Calculated properties

Formula  Symmetry  Functional  Result
Fe₂(O₂)F₅  Imma  HSE  calculated least direct gap 0.85 eV
Ca₂CeZrN₄  P2/m  r²SCAN  calculated least direct gap 1.20 eV
CuCdZnF₆  P-31c  HSE  calculated least direct gap 4.44 eV
KSO₂Br  Pmmn  HSE  calculated least direct gap 2.70 eV; calculated band gap with spin-orbit coupling 2.66 eV
Rb₃Eu(PO₄)₂  P-3m1  HSE  calculated least direct gap 2.89 eV
NpCl₆  R-3  HSE  calculated least direct gap 2.71 eV
RaAl₂Si₂O₈  P-3  r²SCAN  calculated least direct gap 5.35 eV; calculated band gap with spin-orbit coupling 5.32 eV
C₁₈H₁₀BrFNNiS₁₀  P1  HSE  calculated least direct gap 0.85 eV
C₁₂H₂₀N₂O  P2₁  HSE  calculated least direct gap 4.26 eV; calculated band gap with spin-orbit coupling 4.23 eV
AlTi₄S₈  F-43m  HSE  calculated least direct gap 1.04 eV
AgPu(SO₄)₂  C2/m  r2SCAN+U  calculated least direct gap 1.89 eV; calculated band gap with spin-orbit coupling 1.61 eV
La₂Ce₂O₅Se₂  I4/mmm  HSE  calculated least direct gap 1.64 eV; calculated band gap with spin-orbit coupling 1.40 eV; calculated least direct gap with spin-orbit coupling 1.40 eV